| crystal | space group | system | functional | result |
|---|---|---|---|---|
| Rh2NiAl4 | R-3m | neutral Ni interstitial, 28-atom cell, from the pure elements | DFT (PBEsol) | formation energy -1.17 eV |
| Y$_4$HfN$_5$ | #87 | B$_{N}$ (next to 2 Hf and 4 Y), 1 in 15 | DFT (r2SCAN) | lattice constant a 7.644 Å; lattice constant c 4.851 Å; mean distance from the doped site to its 6 nearest neighbours 2.428 Å; change in volume per atom 2.084 % |